- Pb adatom on Cu(110): RPBE (remark: the same calculation in r2SCAN+rVV10 missed its lab check on metal adatoms) adsorption energy from the free atom (negative if bound) -3.150 eV